* trigonal TaNbW2Se8 (P3m1), neutral tungsten vacancy (V_W) (site 1 of 2), 36-atom host supercell, chemical potentials taken from the elemental phases: PBEsol (remark: doubtful: it includes the strain energy of another functional's geometry) defect formation energy 4.9 eV
* monoclinic Hf2PtGa2 (C2/m), (100) slab, 9.0-Å-thick slab: SG4 calculated band gap 0.0 eV
* CsAgSiAs2 (C2/m), neutral As vacancy, 30-atom cell, from the pure elements: HSE06 (remark: doubtful: it includes the strain energy of another functional's geometry) defect formation energy 2.4 eV
* Rb2Pt4SeS5 (Cm): PET-OMat-S+D3(BJ) (machine-learned potential) bulk modulus 32 GPa